| Compound | Space group | System | Theory | Calculated minimum direct band gap [eV] | measured |
|---|---|---|---|---|---|
| zinc-blende ZnS | F-43m | (1 1 0) face, d_slab = 11.6 Å | HSE06@PBE | 3.530 | bulk ZnS (β, F-43m): band gap = 3.66 eV |